Formula  Case  Method  Remark  Result
V_O with added H near the a-HfO2/a-InGaZn4O7 interface  0.9 Å into the amorphous InGaZn4O7 from interface 2  HISS  one site in one model; the glass itself may hold the carrier; the passivant doesn't stay bonded at the defect; a nearby site is lower; a lower state of another sort isn't counted; includes a wider rearrangement of the stack; the same calculation in HSE06 missed its lab check  Et − Ev (+2/+1), a-InGaZn4O7 3.34 eV
an O vacancy with added 2 H near the interface of amorphous Al2O3 on amorphous InGaZn4O7  0.2 Å into the amorphous Al2O3 from interface 1  HISS  one site in one model; one charge is only metastable; its depth differs with its charge; the same calculation in HSE06 missed its lab check  Et − Ev (+2/+1), a-InGaZn4O7 6.12 eV; Et − Ev (+2/0), a-InGaZn4O7 3.49 eV